| crystal | system | functional | remark | result |
|---|---|---|---|---|
| amorphous InGaZnO_x (In/Ga/Zn molar ratio 3/2/1) | O atom (bonded to 1 In and 2 Ga; 1.68 Å from the defect) at an O vacancy holding two H (charge +2; as one H on metal and a hydroxyl; the missing O was bonded to 3 In and 1 Ga; nearest metals In at 2.1 Å, In at 2.2 Å, Ga at 2.4 Å, In at 2.4 Å and Ga at 3.7 Å) | DFT (r2SCAN) | such values missed their lab check; a learned potential made the glass | nuclear quadrupole coupling constant C_Q of ¹⁷O -3.65 MHz; EFG asymmetry parameter η 0.86 |
| amorphous InGaZnO_x (In/Ga/Zn molar ratio 2/1/3) | O atom (bonded to 2 In, 1 Ga and 1 Zn at 1.88 to 2.38 Å), quenched, defect-free, sample ID 7 | HSE06 on r²SCAN geometries | such values missed their lab check; a learned potential made the glass | nuclear quadrupole coupling constant C_Q of ¹⁷O 2.41 MHz |
| amorphous gallium-zinc oxide (5:1 Ga:Zn) | O atom (bonded to 2 Ga and 1 Zn at 1.85 to 2.00 Å) (the higher in coupling of 2 such), quenched, defect-free, sample ID 7 | HSE06 on r²SCAN geometries | such values missed their lab check; a learned potential made the glass | nuclear quadrupole coupling constant C_Q of ¹⁷O 5.61 MHz |
| amorphous InGaZnO_x (In/Ga/Zn molar ratio 1/3/6) | O atom (bonded to 3 Ga; 3.18 Å from the defect) at an O vacancy (charge +2; the missing O was bonded to 1 Ga and 2 Zn; nearest metals Zn at 1.8 Å, Ga at 2.4 Å, Zn at 2.5 Å, Zn at 2.7 Å and Ga at 2.8 Å) | LAK on r²SCAN geometries | such values missed their lab check; a learned potential made the glass; includes a lasting rearrangement of the glass | nuclear quadrupole coupling constant C_Q of ¹⁷O 5.04 MHz |
| amorphous InGaZnO_x (In/Ga/Zn molar ratio 2/3/1) | O atom (bonded to 2 Ga and 1 Zn; 2.56 Å from the defect) at an O vacancy holding one H (charge +1; as H on metal; the missing O was bonded to 1 In, 2 Ga and 1 Zn; nearest metals Ga at 2.0 Å, Zn at 2.1 Å, In at 2.3 Å, Ga at 2.4 Å and Ga at 3.4 Å) | DFT (r2SCAN) | such values missed their lab check; a learned potential made the glass; includes a lasting rearrangement of the glass; the sign means little, as η is near 1 | nuclear quadrupole coupling constant C_Q of ¹⁷O -4.27 MHz; EFG asymmetry parameter η 0.99 |
| amorphous gallium-zinc oxide (2:1 Ga:Zn) | O atom (bonded to 2 Ga and 1 Zn; 3.79 Å from the defect) at an O vacancy with one H 2.2 Å away (charge -1; as H on metal; the missing O was bonded to 2 Ga and 1 Zn; the metals nearest to the vacant site are Ga at 1.2 Å, Zn at 1.9 Å, Ga at 2.4 Å, Ga at 2.7 Å and Zn at 3.1 Å) | HSE06 on r²SCAN geometries | such values missed their lab check; a learned potential made the glass; metals trap two of the electrons | nuclear quadrupole coupling constant C_Q of ¹⁷O 3.88 MHz |
| amorphous gallium-zinc oxide (1:1 Ga:Zn) | O atom (bonded to 1 Ga and 3 Zn; 3.03 Å from the defect) at an O vacancy (charge 0; the missing O was bonded to 2 Ga and 2 Zn; nearest metals Ga at 1.2 Å, Ga at 1.6 Å, Zn at 2.4 Å, Zn at 2.4 Å and Zn at 3.4 Å) | DFT (r2SCAN) | such values missed their lab check; a learned potential made the glass | nuclear quadrupole coupling constant C_Q of ¹⁷O -2.57 MHz; EFG asymmetry parameter η 0.31 |
| amorphous InGaZnO_x (In/Ga/Zn molar ratio 1/4/1) | O atom (bonded to 3 Ga; 3.82 Å from the defect) at an O vacancy holding one H (charge -1; as H on metal; the missing O was bonded to 2 Ga and 1 Zn; nearest metals Ga at 1.3 Å, Ga at 1.7 Å, Zn at 2.1 Å, Ga at 3.0 Å and Ga at 3.5 Å) | DFT (r2SCAN) | such values missed their lab check; a learned potential made the glass; metals trap two of the electrons, and in HSE06 such forms are almost never as stable as charge +1 | nuclear quadrupole coupling constant C_Q of ¹⁷O 6.55 MHz; EFG asymmetry parameter η 0.19 |
| amorphous InGaZnO_x (In/Ga/Zn molar ratio 3/1/1) | O atom (bonded to 1 In, 1 Ga and 1 Zn at 1.84 to 2.12 Å), quenched, defect-free, sample ID 8 | DFT (r2SCAN) | such values missed their lab check; a learned potential made the glass | nuclear quadrupole coupling constant C_Q of ¹⁷O -3.26 MHz; EFG asymmetry parameter η 0.72 |
| amorphous InGaZnO$_{4}$ quenched at 3 K/ps | O atom (bonded to 1 In and 3 Zn; 3.58 Å from the defect) at an O vacancy holding one H (charge -1; as H on metal; the missing O was bonded to 2 In and 1 Zn; nearest metals In at 1.8 Å, In at 1.9 Å, Zn at 2.2 Å, Ga at 3.3 Å and Zn at 3.5 Å) | DFT (r2SCAN) | such values missed their lab check; a learned potential made the glass; it may ionize in a larger cell; metals trap two of the electrons, and in HSE06 such forms are almost never as stable as charge +1 | nuclear quadrupole coupling constant C_Q of ¹⁷O -2.29 MHz; EFG asymmetry parameter η 0.57 |
| amorphous indium-gallium oxide (2:1 In:Ga) | O atom (bonded to 2 In and 1 Ga at 1.87 to 2.07 Å), quenched, defect-free, sample ID 8 | HSE06 on r²SCAN geometries | such values missed their lab check; a learned potential made the glass | nuclear quadrupole coupling constant C_Q of ¹⁷O 4.22 MHz |
| amorphous indium-gallium oxide (1:2 In:Ga) | O atom (bonded to 3 In and 1 Ga at 1.88 to 2.51 Å), quenched, defect-free, sample ID 3 | HSE06 on r²SCAN geometries | such values missed their lab check; a learned potential made the glass; the sign means little, as η is near 1 | nuclear quadrupole coupling constant C_Q of ¹⁷O 2.00 MHz |